First-principles data

r2SCAN+D3(BJ) run on InGa2Te3 (Cm) finished: lattice constant a = 17.85 Å, lattice constant b = 4.157 Å, lattice constant c = 10.75 Å, density = 5.460 g/cm³, mean distance to the nearest neighbour = 2.618 Å, β of the conventional cell = 103.7 °
DFT (PBEsol) run on Sc4MoAl3 (Fmmm) finished: lattice constant a = 6.676 Å, lattice constant b = 6.691 Å, lattice constant c = 13.31 Å, density = 3.986 g/cm³, mean distance to the nearest neighbour = 2.860 Å, mean distance from Sc to its 14 nearest neighbours = 3.082 Å
DFT (r2SCAN) run on CsKPdH4 (I-4m2), Sr substituting for Cs, 1 in 4 finished: lattice constant a = 5.964 Å, lattice constant c = 8.103 Å, mean distance from the doped site to its 8 nearest neighbours = 2.633 Å, change in volume per atom = -7.067 %
DFT (PBEsol) run on ScS (P63/mmc), Y substitutional on Sc, 1/18 substitution finished: lattice constant a = 3.562 Å, lattice constant c = 6.396 Å, mean distance from the doped site to its 6 nearest neighbours = 2.676 Å, change in volume per atom = 1.167 %
DFT (PBEsol) run on Fe4PtPd2Ni3 (P4mm) finished: lattice constant a = 2.602 Å, lattice constant c = 18.03 Å
r2SCAN+D3(BJ) run on TiSnS2Se2 (P3m1) finished: lattice constant a = 3.621 Å, lattice constant c = 24.12 Å
DFT (PBEsol) run on Mg2Si (Fm-3m), Mo substitutional on Mg, 1/16 substitution finished: lattice constant a = 6.275 Å, mean distance from the doped site to its 4 nearest neighbours = 2.563 Å, change in volume per atom = -2.387 %
DFT (PBEsol) run on Heusler TiCo2Al, W substitutional on Al, 1/8 substitution finished: lattice constant a = 5.795 Å, mean distance from the doped site to its 8 nearest neighbours = 2.472 Å, change in volume per atom = 1.740 %
DFT (r2SCAN) run on Zn2SnGeO6 (R3), In substitutional on Zn (site 2 of 2), 1/8 substitution finished: lattice constant a = 5.202 Å, lattice constant c = 13.71 Å, mean distance from the doped site to its 3 nearest neighbours = 2.081 Å, change in volume per atom = 2.926 %
DFT (r2SCAN) run on Li7TaO6 (R3), Al substitutional on Li (site 1 of 3), 1/14 substitution finished: lattice constant a = 5.497 Å, lattice constant c = 14.55 Å, mean distance from the doped site to its 3 nearest neighbours = 1.941 Å, change in volume per atom = -0.644 %
hybrid DFT (HSE06) run on Y2CdMgAs2O2 (P-4m2) finished: lattice constant a = 4.058 Å, lattice constant c = 9.046 Å, density = 5.533 g/cm³, mean distance to the nearest neighbour = 2.476 Å, mean distance from Mg to its 8 nearest neighbours = 2.777 Å
DFT (r2SCAN) run on AuNiSb (F-43m) finished: lattice constant a = 6.032 Å
hybrid DFT (HSE06) run on Tl3AgH4 (Imm2) finished: lattice constant a = 5.711 Å, lattice constant b = 7.863 Å, lattice constant c = 6.561 Å, density = 8.172 g/cm³, mean distance to the nearest neighbour = 2.043 Å, mean distance from Tl to its 3 nearest neighbours = 2.454 Å
DFT (r2SCAN) run on PdAl2 (Fm-3m), Mo substituting for Al, 1 in 32 finished: lattice constant a = 5.906 Å, mean distance from the doped site to its 4 nearest neighbours = 2.575 Å, change in volume per atom = 0.192 %
DFT (r2SCAN) run on Cd7HgS7Se (Cm), Ga substitutional on Cd (site 4 of 5), 1/14 substitution finished: lattice constant a = 13.60 Å, lattice constant b = 8.354 Å, lattice constant c = 9.947 Å, mean distance from the doped site to its 4 nearest neighbours = 2.349 Å, change in volume per atom = -0.384 %
DFT (r2SCAN) run on IrIn2 (Fm-3m) finished: lattice constant a = 6.352 Å
DFT (PBEsol) run on MgMnAu2 (P4/mmm) finished: lattice constant a = 3.206 Å, lattice constant c = 6.421 Å
DFT (r2SCAN) run on CuAlSSe (Cc) finished: lattice constant a = 7.696 Å, lattice constant b = 7.698 Å, lattice constant c = 6.584 Å
DFT (r2SCAN) run on MgLaRhGe2 (I-4m2), Sr substitutional on La, 1/5 substitution finished: lattice constant a = 4.216 Å, lattice constant c = 11.20 Å, mean distance from the doped site to its 16 nearest neighbours = 3.384 Å, change in volume per atom = 0.456 %
DFT (r2SCAN) run on La2Pd5P2 (P4/mmm), Se substitutional on P, 1/8 substitution finished: lattice constant a = 4.248 Å, lattice constant c = 9.372 Å, mean distance from the doped site to its 5 nearest neighbours = 2.755 Å, change in volume per atom = 3.455 %
DFT (r2SCAN) run on In8N3As5 (I-4m2), S substitutional on As (site 2 of 2), 1/10 substitution finished: lattice constant a = 8.070 Å, lattice constant c = 11.26 Å, mean distance from the doped site to its 4 nearest neighbours = 2.597 Å, change in volume per atom = -0.547 %
DFT (r2SCAN) run on In3Al3NP5 (P3m1) finished: lattice constant a = 3.912 Å, lattice constant c = 19.26 Å
DFT (r2SCAN) run on MnPdNiAu (I-4m2), Zn substituting for Ni, 1 in 8 (remark: doubtful) finished: lattice constant a = 3.928 Å, lattice constant c = 7.494 Å, mean distance from the doped site to its 12 nearest neighbours = 2.757 Å, change in volume per atom = 0.582 %
DFT (r2SCAN) run on CaMnF5 (C2/c), Cd substitutional on Ca, 1/4 substitution (remark: not the ground state) finished: lattice constant a = 8.980 Å, lattice constant b = 6.385 Å, lattice constant c = 7.829 Å, mean distance from the doped site to its 7 nearest neighbours = 2.308 Å, change in volume per atom = -0.543 %